First-principles data

Task: estimate the DFT-PBEsol result for Cu2CoSnS4 in Fmm2 (+1% biaxial strain in the (001) plane).
Answer: cell length a 7.603 Å, unit cell dimension b 7.635 Å, cell parameter along the c axis 10.33 Å, mass density 4.797 g/cm^3, mean NN distance 2.256 Å and min. Cu–1NN distance 2.261 Å
When unstrained Cu2CoSnS4 (tetragonal, I-42m) is measured, the density is 4.56 g/cm³ (calculated from lattice parameters, X-ray).

Q: What does DFT-PBEsol give for a sheet of GaS (-3% biaxial strain in its plane) (remark: doubtful)?
A: The mean NN distance is 2.303 Å and the min. Ga–1NN distance is 2.303 Å.

Task: estimate the DFT-PBE result for Cd3Hg2ZnTe6 in P3m1, no. 156 (remark: doubtful: the gap is so narrow that the bands may be crossed or inverted).
Answer: calculated energy gap 0.10 eV

Task: estimate the EAM (force field) result for Mg3PdCo8 in P-4m2, no. 115.
Answer: volume 14.1 A^3/atom

Task: estimate the PBE+D3(BJ) result for zirconium tetrachloride in P2/c, no. 13 (remark: doubtful).
Answer: hole conductivity effective mass (directional harmonic mean) 1.811 m0

Q: What does SevenNet-l3i5 (machine-learned potential) give for ordered PbS0.25Se0.75 in P4/mmm, no. 123?
A: The volume is 29.3 A^3/atom.

Q: What does DFT-PBEsol give for YSc2InN4 in I4/mmm?
A: The total-energy difference E − E(ordered I-4m2) is 21.14 meV/atom.

Q: What does DFT-PBEsol give for BaSrHf2O6 in Cmmm, no. 65?
A: The lowest zone-center optical phonon frequency (negative if imaginary) is 20.03 cm-1, the average high-frequency dielectric constant is 4.586 and the isotropically averaged refractive index n(λ → ∞) is 2.141.

Task: estimate the DFT-PBEsol result for Y2ScInN4 in Cm, no. 8 (under biaxial strain of +2% in the (001) plane).
Answer: cell length a 11.24 Å, unit cell dimension b 3.411 Å, cell parameter along the c axis 5.702 Å, mass density 6.079 g/cm^3, mean NN distance 2.291 Å and min. In–1NN distance 2.312 Å

Task: estimate the PET-MAD-S 1.6 (machine-learned potential) result for ThCr2Si2-type BaPd2As2 in I4/mmm (+2.4% biaxial strain in the (001) plane).
Answer: volume 21.7 A^3/atom

Q: What does DFT-PBEsol give for ReFe3Ge8 in C222, no. 21?
A: The total magnetic moment per atom is 0.31 μ_B/atom.

Task: estimate the HSE06@PBE result for ordered GeSe0.5Te0.5 in Cm, no. 8 (+0.75% uniaxial deformation along [010]).
Answer: calculated lowest direct bandgap 0.953 eV